| compound | symmetry | theory | remark | total magnetic moment per atom [Bohr magnetons per atom] |
|---|---|---|---|---|
| tetragonal CrGeO4 | No. 109 | r²SCAN+U | - | 0.33 |
| tetragonal CuZn2GaTe4 | No. 121 | DFT-r2SCAN | - | 0.00 |
| orthorhombic FeSbO3 | No. 62 | r²SCAN+U | - | 0.00 |
| CuV6O15 | Cm | r²SCAN+U | the magnetic order is undecided | 0.05 |